Within r2SCAN, W (space group Im-3m) (in tension along [211], other stresses relaxed) is found to have a true tensile stress σ at ε = 1% of 4.09 GPa, a true tensile stress σ at ε = 2.5% of 9.51 GPa, a true tensile stress σ at ε = 5% of 17.0 GPa, a true tensile stress σ at ε = 7.5% of 23.0 GPa, a true tensile stress σ at ε = 10% of 26.9 GPa and a true tensile stress σ at ε = 12.5% of 29.8 GPa. Within RPBE, atomic Cl adsorbed on TiN(111), with a full layer of O in the places of the next N, and H on one O in three (adsorbate density 1.08 nm^-2) (remark: not checked against measurements; an idealized termination; a bond of the surface opens) is found to have a binding energy to the surface (negative if bound) of -2.74 eV and a ΔE_ads relative to ½ Cl₂(g) of -1.45 eV. CHNC adsorbed on Ru(10-11) was studied in RPBE//rev-vdW-DF2 (remark: the same calculation in rev-vdW-DF2 missed its lab check), where its energy of formation from CH₄(g), NH₃(g) and H₂(g) equals 3.74 eV. Within r2SCAN+rVV10, the reaction P-O + HF → P-F + H-O of one molecule with one P-O bond in borophosphosilicate glass (BPSG) with 3 B and 2 P atoms per 14 Si atoms (Si₂₈B₆P₄O₇₅ cell) (single representative site, bond length 1.56 Å, bond angle 134° at the leaving O, nearest neighbors 4 O for the attacked P and 1 P and 1 Si for the leaving O) (remark: the glass is a bond-switching model) is found to have a zero-point shift in the energy of the molecular precursor state at the bond (free gas and empty glass as reference) of 0.07 eV and a zero-point energy correction to the reaction energy (relative to the free gas and the empty glass) of 0.11 eV. MoO(NH)(OH)Cl adsorbed on the Mo/N-terminated (001) surface of β-Mo₂N was studied in rev-vdW-DF2, where its net Bader charge of the adsorbate equals -1.44 e, its Δφ on adsorption at 1.08 nm² per adsorbate equals 0.08 eV and its harmonic ν_max of the adsorbate equals 3620 cm-1. Within r2SCAN+rVV10 on rev-vdW-DF2 geometries, an ordered monolayer of the alcohol C12H26O (R-OH → RO* + H*, R = dodecyl, H* on a surface anion) on bare α-Al2O3(0001) (5.11 molecules per nm², 1 per cell) (remark: this kind of calculation missed its lab check; such changes were mostly too negative) is found to have a ΔΦ (vacuum level shift, no band bending) of 1.43 eV. The etch step (*O)3Si(CH3) + HF(g) + H2O(g) → (*O)2SiF(CH3) + *OH + H2O(g) (HF breaking the Si-O back bond, with H2O as the proton's relay) on a-SiO₂ surface at a coverage of 4.1 Si-CH₃ nm⁻² (scission of the 1.62 Å bond at the Si with starting bonds Si-O 1.62, 1.64, 1.67 Å and Si-C 1.85 Å, in-plane cell area 1.45 nm²) was studied in HSE06-D3(BJ)//r2SCAN+rVV10 with a ωB97M-V cluster correction (remark: not checked against measurements; may include the release of crowding strain; one patch of a glass that a learned potential made; one site of one small amorphous model), where its overall reaction energy (isolated reactants to isolated products) equals -0.11 eV and its E(adsorbed products) − E(separated reactants) equals -0.60 eV. Within PBE0-D3(BJ)//ωB97X-D3(BJ), the product complex of the gas-phase reaction Hf(CH3)2Cp2 + Si(NH2)4 → Hf(NHSi(NH2)3)(CH3)2Cp + CpH (singlet; second reactant: a molecular model of an amino group; surface modeled: silicon nitride) (remark: not checked against measurements) is found to have an enthalpy relative to the separated reactants at 298 K of 18.3 kJ mol⁻¹. Within RPBE, V_Os-V_Al divacancy in OsAl (space group Pm3̄m, cubic) (remark: the same calculation in r2SCAN missed its lab check on diffusion in compounds; its lowest form is 2 × Os vacancy plus Os on Al's site; uses lower magnetic states in which it wasn't relaxed) is found to have an E_f,eff (300 °C, stoichiometric composition) of 2.90 eV. Within ωB97M-V//ωB97X-D3(BJ), the electron-induced heterolytic cleavage TaBr₂ → TaBr⁺ + Br⁻ in the gas phase (remark: not checked against measurements; a ground state's spin is unsure) is found to have a 0 K thermochemical limit for the reaction of 8.48 eV. Within r2SCAN, an O vacancy holding one H in amorphous InGaZnO4 of low density (5.53 g/cm³) (charge -1, with H bonded to Zn at 1.71 Å, In at 2.15 Å, and 2.63 Å from the nearest O) (remark: a learned potential made the glass; this method's wavenumbers just missed their lab check) is found to have a highest harmonic vibrational frequency of H of 1168 cm-1 and a Bader atomic charge of H of -0.46 e. Within optB88-vdW//rev-vdW-DF2, the reaction SiH2SiH2* → 2 SiH2* on Co/Si-terminated CoSi(100) precovered with 12.8 Si per nm² (1.17 nm² surface supercell) (remark: the same calculation in rev-vdW-DF2 missed its lab check on clean surfaces' barriers; the surface itself rearranges) is found to have an activation barrier relative to the adsorbed reactant of 1.26 eV. Te substituting for Cu at an extrinsic stacking fault (ESF) on (111) in Cu (space group Fm3̄m, cubic) was studied in r2SCAN, where its QTAIM charge of Te in the site adjacent to the fault plane equals -0.15 e, its d_min(Te–X) at the site nearest the fault plane, X = any neighboring atom equals 2.619 Å, its Q_Bader(Te), far from the fault equals -0.15 e, its Te nearest-neighbour distance far from the fault plane equals 2.62 Å and its V_rel (far from the fault) equals 13.5 Å3. An N atom (bonded to 1 Al at 1.81 Å and 2 Ga at 1.85 Å; 3.7 Å from the defect's centre; 1.0 Å into the Al0.25Ga0.75N from the interface at the N face (000-1) of Al0.25Ga0.75N) at an N vacancy (charge -1; 2.3 Å into the amorphous Si3N4 from the interface at the N face (000-1) of Al0.25Ga0.75N) in a stack of Si₃N₄/Al₀.₂₅Ga₀.₇₅N stack with interfaces on the polar Al₀.₂₅Ga₀.₇₅N faces was studied in HSE06 (remark: one small model of the interface; includes a wider rearrangement of the stack; a bond of the stack has broken), where its q_N (IAO, ground state) equals -1.00 e. hexagonal Al₀.₆₇Sc₀.₃₃N (layered, basal planes fixed flat) with 18.8% Ca cation-site occupancy and a compensating N-site vacancy fraction of 6.25% (zero external stress, random alloy modelled by one Al₂₃Sc₁₆Ca₉N₄₅ SQS) was studied in r2SCAN+rVV10, where its average volume per cation equals 24.40 Å3 and its c/a equals 1.257. the gas-phase reaction HfH(OMe)3 → HfH(OMe)2 + OMe was studied in a collision-limit estimate on CCSD(T)//PBE0-D3(BJ) (remark: not checked against measurements), where its log10 of an upper bound on the high-pressure rate constant in s⁻¹ at 200 °C equals -39.4, its log10 of an upper bound on the high-pressure rate constant in s⁻¹ at 300 °C equals -29.1 and its log10 of an upper bound on the high-pressure rate constant in s⁻¹ at 400 °C equals -21.9.